(110) Hf$_{2}$RhRu surface in Fm$\bar{3}$m, film 4.6 angstroms in thickness; HSE06 (remark: doubtful: it includes the strain energy of another functional's geometry); surface energy γ: 1.87 J/m²
(100) CoGe$_{2}$Nb surface in P4/nmm, film 7.4 angstroms in thickness; PBEsol; surface energy γ: 2.01 J/m²